RhF6 + BCl3 → RhClF5 + BCl2F (gas-phase ligand exchange)
functional: r2SCAN-D4//ωB97X-D3(BJ)
remark: not checked against measurements
enthalpy of activation at 298 K relative to the separated reactants on the quartet path: 13.6 kJ mol⁻¹

the gas-phase protolysis SiH2Cl2 + CH3SH → SiH2ClSCH3 + HCl
functional: ωB97M-V//ωB97X-D3(BJ)
remark: this method missed its lab check on activation energies; part of the path wasn't followed, so the barrier may be higher
H(TS) − H(separated reactants) at 298 K on the singlet (S = 0) surface: 96.9 kJ mol⁻¹

gas-phase reaction MoO2(acac)2 + SiH(NH2)3 → MoH(O)(OSi(NH2)3)(acac)2, second reactant: a molecular model of a hydride on nitride; surface modeled: silicon nitride; acac: acetylacetonate
functional: PBE0-D3(BJ)//ωB97X-D3(BJ)
remark: not checked against measurements
H(TS) − H(separated reactants) at 298 K on the singlet (S = 0) surface: 76.8 kJ mol⁻¹

the gas-phase protolysis SiH(CH3)3 + HBr → SiBr(CH3)3 + H2
functional: ωB97M-V//ωB97X-D3(BJ)
remark: this method missed its lab check on activation energies
H(TS) − H(separated reactants) at 298 K on the singlet (S = 0) surface: 115.3 kJ mol⁻¹